With DFT-HSE06, we obtain for a (111) slab of Ni6In2N (No. 225) (thickness t = 8.7 Å) an E_vac − E_F of 4.9 eV.

Calculations on a (101) film of PtIn2 (about 11 Å thick, with Cd for the outermost In) with DFT-HSE06 yield an E_vac − E_F of 4.3 eV.

With r²SCAN+rVV10, we obtain for a (001) slab of YNi2Zn (No. 51) (thickness t = 13.0 Å) an E_vac − E_F of 3.6 eV.

With DFT-r2SCAN, we obtain for a (001) film of Y3Cu2Zn4 (about 8 Å thick (on the ordered crystal's own axes)) an E_vac − E_F of 3.7 eV.

Calculations on a film with its surfaces parallel to the (10-11) planes of Ta2W3Mo2 (approximately 11 Å thick, indexed in the ordered unit cell, with Al on the outermost Ta sites) with DFT-HSE06 yield an E_vac − E_F of 4.4 eV.

With EV93, we obtain for a (100) slab of Fe2Pt4Pd3 (No. 12) (thickness t = 8.2 Å) an E_vac − E_F of 4.1 eV.

With DFT-r2SCAN, we obtain for the (100) surface of Cu5Al2Si (I4/mmm) (9.4 Å film) an E_vac − E_F of 4.6 eV.

Calculations on the (10-10) surface of Y3Pt2AgIn3 (P-62m) (6.7 Å film) with WC yield an E_vac − E_F of 3.4 eV.

With DFT (LDA), we obtain for a (10-10) film of Sr5Mg (about 12 Å thick ({11-20} on the underlying hexagonal axes)) an E_vac − E_F of 1.2 eV.

Calculations on a (100) slab of Pb3SSeTe (No. 12) (thickness t = 6.5 Å) with optB86b-vdW yield an E_vac − E_F of 4.5 eV.

With TASK, we obtain for a (100) slab of YCuSb2 (No. 129) (thickness t = 8.5 Å) an E_vac − E_F of 3.9 eV.

Calculations on a nanosheet of NaOsOCl4 (No. 12) (1 monolayer) with HSE06+D3(BJ) (remark: doubtful: this k-mesh is coarse for a metal) yield an E_vac − E_F of 7.1 eV.